Simulation summary

## non-crystalline InGaZnO₄ formed by cooling at 270 kelvin per picosecond, Zn atom (bonded to 5 O; to 4 O without the defect; 3.02 Å from the defect) at an O vacancy (charge +2; the missing O was bonded to 1 Ga and 2 Zn; nearest metals Ga at 2.0 Å, Ga at 3.0 Å, Zn at 3.0 Å, Zn at 3.0 Å and Ga at 3.1 Å)
HSE06 on r²SCAN geometries results
remark: such values missed their lab check; a learned potential made the glass; includes a lasting rearrangement of the glass
quadrupole coupling C_Q of ⁶⁷Zn: 15.3 MHz